PBE+D3(BJ) gives a sheet of WMoS2Se2 [Pm] (3 layers) (remark: doubtful) an electron affinity χ of 5.67 eV. PBE+D3(BJ) gives an atomically thin sheet of AgGaBr4 [C2/m] (1-layer) an electron affinity χ of 4.60 eV. PBEsol gives the (0 1 0) surface of In2AlAs3 [Cc] (12.8 Å thick) an electron affinity χ of 4.09 eV. PBE+D4 predicts that the (0 1 0) surface of sinoite (disilicon dinitride oxide) (8.3 Å thick) has an electron affinity χ of 3.55 eV. LDA predicts that an atomically thin sheet of ordered In0.5Ga0.5Se0.5Te0.5 [P3m1] (1-layer) (remark: doubtful) has an electron affinity χ of 4.67 eV. HSE06 predicts that a (001) film of CsCl (about 11 Å thick) has an electron affinity χ of 0.93 eV. PBE+D3(BJ) predicts that the (11-20) surface of ordered Sn0.25Si0.25Ge0.5 [R3m] (6.2 Å slab, dangling bonds saturated with H) has an electron affinity χ of 3.21 eV. PBEsol predicts that an atomically thin sheet of NaGaO2 (sodium metagallate) (remark: doubtful) has an electron affinity χ of 1.20 eV. rev-vdW-DF2 gives an atomically thin sheet of ordered SnS0.5Se0.5 [P21/m] (2 ML) an electron affinity χ of 3.80 eV. LDA predicts that the (11-20) surface of ZnGeN2 (zinc germanium dinitride) [R3m] (4.8 Å thick) has an electron affinity χ of 5.34 eV. PBE+D4 gives an atomically thin sheet of Bi2SbAsSeTe5 [Pm] (1-layer) (remark: doubtful) an electron affinity χ of 4.48 eV. optB88-vdW gives an atomically thin sheet of ordered HfS0.5Se1.5 [C2/m] (3 ML) an electron affinity χ of 5.29 eV.